Simulation summary

According to r2SCAN+rVV10, a randomly mixed alloy of PbxCu1−xS (x = 0.867) (Fm-3m) (remark: The cell didn't keep the structure that is given, since its atoms moved up to 1.4 Å from their sites, so its values are those of a distorted form) has a ⟨Pb–S⟩ bond length of 2.97 Å and a ⟨Cu–S⟩ bond length of 2.87 Å.